Computed values

With HSE06+D3(BJ), we obtain for a freestanding sheet of Sn2S2SeTe (space group No. 6) (1 layer) (remark: doubtful: it includes the strain energy of another functional's geometry) a formation energy from the elements of -0.3 eV atom⁻¹.
With HSE06, we obtain for Li2Al2SeTe3 (space group C2) a formation energy from the elements of -0.9 eV atom⁻¹.
Calculations on intermetallic Ru3Pt5Al8 (space group No. 221) with HSE06 (remark: doubtful: it includes the strain energy of another functional's geometry) yield a formation energy from the elements of -1.1 eV atom⁻¹.
With r²SCAN, we obtain for Pb4Sn4S4TeSe3 (space group Cm) a formation energy from the elements of -0.5 eV atom⁻¹.
Calculations on Ca4Cu2SO5 (space group No. 12) with GGA-PBEsol yield a formation energy from the elements of -2.1 eV atom⁻¹.
With HSE06, we obtain for intermetallic MgTiCuIn (space group No. 99) (remark: doubtful: it includes the strain energy of another functional's geometry) a formation energy from the elements of -0.1 eV atom⁻¹.
With GGA-PBEsol, we obtain for intermetallic Zr3IrGa5 (space group No. 189) a formation energy from the elements of -0.7 eV atom⁻¹.
Calculations on intermetallic Mg5Au3 (space group No. 140) with r2SCAN-L (remark: doubtful: it includes the strain energy of another functional's geometry) yield a formation energy from the elements of -0.5 eV atom⁻¹.
Calculations on NaPSe3 (space group No. 2) with r²SCAN (remark: doubtful: it includes the strain energy of another functional's geometry) yield a formation energy from the elements of -0.5 eV atom⁻¹.
Calculations on silver aluminum indium selenide (Ag4AlIn3Se8) (space group No. 5) with GGA-PBEsol yield a formation energy from the elements of -0.4 eV atom⁻¹.
With GGA-PBEsol, we obtain for intermetallic Ti2MoGa2 (space group No. 127) a formation energy from the elements of -0.4 eV atom⁻¹.
Calculations on intermetallic NiCu2Al (space group No. 123) with LDA (remark: doubtful: it includes the strain energy of another functional's geometry) yield a formation energy from the elements of -0.3 eV atom⁻¹.
With r2SCAN+rVV10, we obtain for a freestanding sheet of cadmium tin sulfide (CdSn2S3) (space group No. 44) (1 layer) (remark: doubtful: it relaxed to a cell whose proportions differ from the given one's by over 8%) a formation energy from the elements of -0.5 eV atom⁻¹.
Calculations on a freestanding sheet of hafnium titanium platinum selenide (HfTiPt2Se8) (space group No. 5) (1 layer) with rVV10 yield a formation energy from the elements of -0.6 eV atom⁻¹.
Calculations on lead oxide (PbO) (space group No. 19) with HSE06 yield a formation energy from the elements of -1.0 eV atom⁻¹. Experiment gives PbO (red, II, P4/nmm) a formation enthalpy of -52.4 kcal/mol, or -1.136 eV/atom.
Calculations on intermetallic Co6Ni3Cu (space group No. 38) with r²SCAN yield a formation energy from the elements of 0.0 eV atom⁻¹.
Calculations on barium hafnium zirconium oxide (Ba2HfZr2O8) (space group No. 12) with MACE-MPA-0 (machine-learned potential) yield a formation energy from the elements of -3.4 eV atom⁻¹.
Calculations on MgZr3Ir2NiAlGa (space group Pm) with HSE06 (remark: doubtful: it includes the strain energy of another functional's geometry) yield a formation energy from the elements of -0.8 eV atom⁻¹.
With rMS-RPBEl, we obtain for tin mercury selenide (SnHg3Se4) (space group No. 121) (remark: doubtful: it includes the strain energy of another functional's geometry) a formation energy from the elements of -0.1 eV atom⁻¹.
Calculations on zinc cadmium oxide (Zn3CdO8) (space group No. 148) with GGA-PBEsol yield a formation energy from the elements of -0.8 eV atom⁻¹.
With r2SCAN+SOC, we obtain for SrY4Rh5 (space group P4/mmm) (remark: doubtful: it includes the strain energy of another functional's geometry) a formation energy from the elements of -0.7 eV atom⁻¹.
Calculations on Zr4ZnGa (space group P4/mcc) with PET-MAD-S 1.6 (machine-learned potential) yield a formation energy from the elements of -0.4 eV atom⁻¹.
With LDA, we obtain for Li2Mg3CdSc2Te8 (space group No. 5) (remark: doubtful: it includes the strain energy of another functional's geometry) a formation energy from the elements of -0.8 eV atom⁻¹.
With GGA-PBEsol, we obtain for Sn2GeSi3C2 (space group Pm) a formation energy from the elements of 0.6 eV atom⁻¹.
Calculations on LaNi2In (space group P63/mmc) with GAM (remark: doubtful: it includes the strain energy of another functional's geometry) yield a formation energy from the elements of -0.2 eV atom⁻¹.
With LDA, we obtain for titanium tantalum aluminum carbide (TiTa5Al2C4) (space group No. 164) (remark: doubtful: it includes the strain energy of another functional's geometry) a formation energy from the elements of -0.7 eV atom⁻¹.
With r²SCAN, we obtain for hafnium titanium aluminum carbide (Hf4Ti2Al3C3) (space group No. 15) a formation energy from the elements of -0.8 eV atom⁻¹.
With r²SCAN, we obtain for intermetallic Au4Ag3Al (space group No. 123) a formation energy from the elements of -0.2 eV atom⁻¹.
With r²SCAN, we obtain for lutetium niobium oxide (LuNbO4) (space group No. 141) (remark: doubtful: two programs disagree under PBEsol) a formation energy from the elements of -3.3 eV atom⁻¹.
Calculations on intermetallic LaNiGa (space group No. 194) with MS0 (remark: doubtful: it includes the strain energy of another functional's geometry) yield a formation energy from the elements of -0.5 eV atom⁻¹.
Calculations on Zr3Pd4Sb2As2 (space group I-42m) with rSCAN (remark: doubtful: it includes the strain energy of another functional's geometry) yield a formation energy from the elements of -0.8 eV atom⁻¹.
With GGA-PBEsol, we obtain for Ca3RhIn3Ge2 (space group P-62m) a formation energy from the elements of -0.6 eV atom⁻¹.